{"compound": "NbV5Mn6", "space_group": "Cmmm", "method": "r2SCAN", "volume [Å³/atom]": 13.6}
{"compound": "Sr3Ag3In", "space_group": "C2/m", "method": "r2SCAN", "resistivity times mean free path along worst axis [×10⁻¹⁶ Ω m²]": 48.4}